Computed values

Formula & Symmetry & System & Method & Total energy per atom referenced to zero strain [meV atom⁻¹] & Tension-positive uniaxial stress [GPa] \\
\hline
ordered InGa$_{0.5}$Al$_{0.5}$O$_{3}$ & No. 8 & +0.8% uniaxial strain along [010] & PET-OMAD-S+D3(BJ) (machine-learned potential) & 0.431 & 1.512 \\